Calculated properties

C18H15Cl2NO3 in P-1 by r2SCAN+rVV10 → CBM effective mass 3.10 mₑ
francisite-type BiCu3O8Se2Br by r2SCAN+rVV10 → CBM effective mass 1.90 mₑ
NiMgCuF6 in P4_2nm by r2SCAN+U → CBM effective mass 4.80 mₑ
K4VCl6 in P4/mnc by r2SCAN+U+rVV10 → CBM effective mass 31.00 mₑ
CdGdFrSe3 in Cmcm by r2SCAN+rVV10 → CBM effective mass 29.00 mₑ
K2Tl3AgBr6 in C2/m by r2SCAN+rVV10 → CBM effective mass 0.38 mₑ
EuK2GeSe5 in P2_1/c by r2SCAN+rVV10 → CBM effective mass 0.87 mₑ
HfSrBr6 in C2/m by r2SCAN+rVV10 → CBM effective mass 1.50 mₑ
Ga2MnI8 in C2/m by r2SCAN+U+rVV10 → CBM effective mass 0.61 mₑ
C9H8S3 in P2_12_12_1 by r2SCAN+rVV10 → CBM effective mass 2.50 mₑ
GeAt2 in P-3m1 by r2SCAN+rVV10 → CBM effective mass 0.20 mₑ
BePbSiO4 in Cm by DFT (r2SCAN) → CBM effective mass 1.50 mₑ
C9H10Br2N2O3 in P-1 by r2SCAN+rVV10 → CBM effective mass 12.00 mₑ
Sc2Se3 in P-3m1 by r2SCAN+rVV10 → CBM effective mass 0.62 mₑ
ErYO2Te in P21/m by DFT (r2SCAN) → CBM effective mass 0.65 mₑ
NiInIO6 in P42nm by DFT (r2SCAN) → CBM effective mass 0.32 mₑ